{"compound": "Ba₃Zn₄Al₂", "space_group": "No. 12", "method": "r2SCAN meta-GGA", "L* value": 76, "CIELAB a* (+ red, − green)": 6, "CIELAB yellow-blue coordinate b*": 3, "chroma (C*_ab)": 7}
{"compound": "Ni₂As", "space_group": "No. 129", "method": "r2SCAN meta-GGA", "Ni-3d N(E_F) per eV per Ni atom": 0.95, "As-4s N(E_F) per eV per As atom": 0.078, "As-4p N(E_F) per eV per As atom": 0.57}
{"compound": "La₃ZnO", "space_group": "No. 63", "method": "r²SCAN+rVV10", "heat of formation [eV/atom]": -1.35}
{"compound": "Rb3AuO", "space_group": "P63/mmc", "method": "r²SCAN+rVV10", "average Bader volume of Rb [Å3]": 28.9, "average Bader volume of Au [Å3]": 52.5, "average Bader volume of O [Å3]": 18.4}
{"compound": "C9H16B10O", "space_group": "P-1", "method": "HSE06 hybrid DFT", "calculated electronic band gap [eV]": 4.76}
{"compound": "ScNi₅Ge₂", "space_group": "No. 71", "method": "r2SCAN meta-GGA", "n(Ge 4p) per atom summed over filled states": 3.2, "band center ε_4p − E_F of occupied Ge states [eV]": -4.30}
{"compound": "LiInSnCl₆", "space_group": "No. 163", "method": "r²SCAN+rVV10", "n(Cl 3p) per atom summed over filled states": 5.5, "occupied Cl 3p band centre relative to the VBM [eV]": -2.56}
{"compound": "GdIrH₆", "space_group": "No. 166", "method": "r2SCAN meta-GGA", "electron effective mass for density of states calculations [m₀]": 6.3, "N_C (300 K) [per cm³]": 3.9e+20, "gap to the next-higher conduction band in the same spin channel [eV]": 0.06, "effective mass of a hole (m*_h) [m₀]": 0.45, "valence-band density-of-states effective mass [m₀]": 0.76, "effective density of states in the valence band at 300 K [per cm³]": 1.6e+19}
{"compound": "ZrRh₄Zn₂Ge", "space_group": "No. 123", "method": "HSE06 hybrid DFT", "calculated electronic band gap [eV]": 0.00}
{"compound": "Mg₂BiH", "space_group": "No. 62", "method": "r²SCAN shifted to the HSE06 gap + SOC", "long-wavelength refractive index": 3.61, "electronic dielectric constant": 13.0, "refractive index at a wavelength of 589 nm": 4.74, "long-wavelength birefringence": 0.236, "optical anisotropy Δn (589 nm)": 0.638, "photon energy hν at the 1 per micron onset of direct absorption [eV]": 1.20}
{"compound": "Ti₂CBi", "space_group": "No. 194", "method": "r2SCAN meta-GGA", "principal EFG component V_zz at the Ti site [×10²¹ V/m²]": 2.73, "Ti quadrupolar asymmetry parameter η_Q": 0.00, "absolute value of eQV_zz/h at the titanium nucleus [MHz]": 16.3, "highest ν_NQR(Ti) [MHz]": 3.49, "principal EFG component V_zz at the C site [×10²¹ V/m²]": 0.24, "C quadrupolar asymmetry parameter η_Q": 0.00}
{"compound": "Tl₂MgNiF₆", "space_group": "No. 225", "method": "r²SCAN+U", "convex hull distance ΔE_hull [meV per atom]": 4, "mass density [g/cm³]": 7.38, "heat of formation with spin-orbit effects included [eV/atom]": -2.587}